| compound | case | method | remark | binding energy Eb of the oxygen 1s level with respect to the vacuum level of the surface without adsorbates (calibrated to one measured line) [eV] | O 1s relative binding energy (substrate line set to zero) [eV] | initial-state term of ΔEB(O 1s) relative to the substrate line [eV] | final-state contribution to the O 1s core-level shift relative to the substrate peak [eV] |
|---|---|---|---|---|---|---|---|
| hydroxylated ZnO(10-10) surface of wurtzite with 3.0 terminal OH, 3.0 bridging OH and 3.0 H2O molecules per nm² | surface O atom (bonded to 2 H; accepting an H bond from O, donating an H bond to O, donating an H bond to S; 0.7 Å above the adsorbate-free surface's top heavy atom) beside reacted EtSH (split into C2H5S (on Zn) and H2O (with OH from the slab, with no bond to the surface)), adsorbed at a surface density of 0.75 × 10¹⁴ per cm² | r2SCAN ΔSCF on r2SCAN+rVV10 geometries | its lab check passed, but had no case like this; other products may be lower | 536.85 | 1.90 | 0.02 | 1.88 |